DFT results

Q: What does HSE give for TiO2-B(100) (film 11.8 angstroms in thickness)?
A: The calculated VBM–CBM gap is 4.38 eV.
In experiments on TiO2 (TiO2 (B), C2/m), the band gap is 3.0 eV (n-type).

Q: What does RPBE give for hexagonal AuAg3(0001) [P63/mmc] (film 7.0 angstroms in thickness)?
A: The work function is 4.53 eV.

Q: What does GGA-PBEsol give for C40 VSi2(0001) [P6422] (film 10.5 angstroms in thickness)?
A: The surface formation energy is 2.37 J m⁻².

Task: estimate the optB88-vdW result for face-centered cubic Pd(111) (film 9.1 angstroms in thickness) (remark: doubtful: it includes the strain energy of another functional's geometry).
Answer: surface formation energy 1.58 J m⁻²
Experiment gives Pd (fcc, Fm-3m) a mean surface energy of 2.1 J/m².